{"compound": "SiC", "space_group": "P63mc", "system": "V on Si's site at the quadruple Shockley stacking fault (4,4) on (0001), 4H polytype, Zhdanov numbers counted towards the Si face, charge +1, relative to its cubic site in the bulk on the polar fault's lower-energy side", "method": "r²SCAN (VASP)", "remark": "not checked against measurements; uncertain by about 0.01 eV from the potential step across the fault", "relative energy of the site in a hexagonally stacked layer 0.9 Å from the fault centre towards the anion-terminated face [eV]": 0.125, "relative energy of the site with local cubic stacking 1.6 Å from the fault midplane on the cation-face side [eV]": 0.130, "site energy at 3.5 Å from the fault center toward the anion face (cubic stacking) [eV]": 0.081, "relative energy of the site with local cubic stacking 4.1 Å from the fault midplane on the cation-face side [eV]": 0.163, "relative energy of the site with local hexagonal stacking 14.2 Å from the fault midplane on the cation-face side [eV]": 0.267}
{"compound": "Ge", "space_group": "Fd-3m", "system": "interstitial Au at the extrinsic stacking fault on (111), charge +1, relative to its lowest site in the bulk", "method": "PBEsol on rescaled r²SCAN geometries (VASP)", "remark": "not checked against measurements; the reference site may not be converged", "site energy ΔE for 6-fold Ge coordination, 1.7 Å from the central plane of the planar defect [eV]": -0.114}
{"compound": "aluminium (Al)", "space_group": "Fm3̄m", "system": "H interstitial at the (111) coherent twin boundary, with respect to its lowest-energy site in the bulk", "method": "PBEsol on rescaled r²SCAN geometries (VASP)", "remark": "not checked against measurements", "site energy ΔE for 3-fold Al coordination, 0.5 Å from the central plane of the planar defect [eV]": -0.044}
{"compound": "elemental silicon (Si)", "space_group": "Fd3̄m", "system": "zirconium at a substitutional silicon site at the extrinsic stacking fault on the (111) plane, charge state 0, relative to its bulk site", "method": "HSE06 on r²SCAN geometries (VASP)", "remark": "not checked against measurements; a lower structure may be missing", "site energy ΔE in a cubic (ABC) stacking environment, 1.2 Å from the central plane of the planar defect [eV]": -0.521, "E_seg (hexagonal stacking, 2.0 Å from the fault midplane) [eV]": 0.044}
{"compound": "GaAs", "space_group": "F-43m", "system": "Be on Ga's site at the intrinsic stacking fault on (111), charge -1, relative to its site in the bulk on the polar fault's lower-energy side", "method": "PBEsol on rescaled r²SCAN geometries (VASP)", "remark": "not checked against measurements; uncertain by about 0.005 eV from the potential step across the fault", "relative energy of the site with local hexagonal stacking 0.4 Å from the fault midplane on the cation-face side [eV]": 0.041, "relative energy of the site in a hexagonally stacked layer 2.9 Å from the fault centre towards the anion-terminated face [eV]": 0.031, "relative energy of the site with local cubic stacking 3.7 Å from the fault midplane on the cation-face side [eV]": 0.014}
{"compound": "gallium monophosphide (GaP)", "space_group": "F4̄3m", "system": "Tl substituting for Ga at the (110) antiphase boundary, slid along the fault plane from the ideal geometry, net charge 0, vs. the equivalent bulk site", "method": "r²SCAN (VASP)", "remark": "not checked against measurements; the reference site may not be converged", "E_site at d = 0.9 Å from the fault center (neighbors: 3 P, 1 Ga) [eV]": -0.270, "site energy ΔE for 4-fold P coordination, 2.9 Å from the central plane of the planar defect [eV]": -0.120, "site energy ΔE for 4-fold P coordination, 4.9 Å from the central plane of the planar defect [eV]": 0.019, "site energy ΔE for 4-fold P coordination, 6.8 Å from the central plane of the planar defect [eV]": -0.069}
{"compound": "elemental ruthenium (Ru)", "space_group": "P6₃/mmc", "system": "In impurity on the (0001) surface, A step (close-packed, square microfacet) of the unreconstructed stepped (011̄9) surface, 10.5 Å mean terrace width, A/B steps alternating, 1 In every 8.1 Å along the step, referenced to substitutional In on a mid-terrace Ru site in the top layer", "method": "GGA-PBEsol", "remark": "not checked against measurements", "substitutional site energy at a step-edge Ru position [eV]": -0.31, "substitutional site energy at a surface-layer Ru position at the step bottom [eV]": 0.77, "relative energy of the step-bound adatom configuration (additional Ru atom taken at the bulk energy per atom) [eV]": -0.24, "relative energy of the adatom-on-terrace configuration (additional Ru atom taken at the bulk energy per atom) [eV]": 0.74}